LaYAl2 (P4/mmm), (110) surface, 5.2 Å film by r²SCAN+rVV10 => workfunction 2.9 eV
FeSb2 (Pnnm), (001) surface, 4.7 Å film by r²SCAN => spin polarization near the Fermi level -42.73 %, highest spin magnetic moment among all atomic sites 2.422 Bohr magnetons
(010) InAl4As2Sb3 surface (Cm), film 4.3 angstroms in thickness by HSE12 => computed E_gap 2.4 eV
Cu2InGaSe4 (I-4) by PET-MAD-S 1.6 (machine-learned potential) => GH 7.43 GPa, Young's modulus (Voigt–Reuss–Hill average) 20.33 GPa, energy relative to the composition-weighted average of CuInSe2 and CuGaSe2 in their I-42m forms -6.016 meV/atom, Poisson's ratio (Hill) 0.368
CaPdRhGe2 (I-4m2) by PBEsol => density of electronic states g(E) within roughly 0.4 eV on either side of the Fermi level 0.525 states/eV per atom
Sn2Ge4Te7 (R-3m), Si_Ge defect (site 2 of 2), 1 out of 16 by r²SCAN (remark: doubtful: it includes the strain energy of another functional's geometry) => substitution energy E_sub 0.5 eV
(100) ScCuB surface (Cmcm), film 6.8 angstroms in thickness by GAM => density of electronic states g(E) within roughly 0.2 eV on either side of the Fermi level 0.675 states/eV per atom
Ti3In (Fm-3m) by PBEsol => density of electronic states g(E) within roughly 0.4 eV on either side of the Fermi level 1.416 states/eV per atom, spin polarization near the Fermi level -7.18 %, highest spin magnetic moment among all atomic sites 0.951 Bohr magnetons
Ti3V2N4 (C2/m) by r²SCAN => shortest interatomic distance 1.967 Å
AlVO4 (Cmcm), (110) surface, 9.1 Å film by HSE06 => surface energy 1.5 J m⁻²
ordered Zr0.5Ti0.5Se2 (P2/m), C_Se defect (next to 1 Ti and 2 Zr), 1 out of 16 by HSE06 => density of electronic states g(E) within roughly 0.4 eV on either side of the Fermi level 0.267 states/eV per atom
HfPdNiAl (P-6m2) by PET-OMat-S (machine-learned potential) => single-crystal elastic constant C44 52.44 GPa, Poisson's ratio (Hill) 0.331, vL (polycrystal) 4.833 km s⁻¹, vt (polycrystal) 2.431 km s⁻¹, θD^el 323.4 K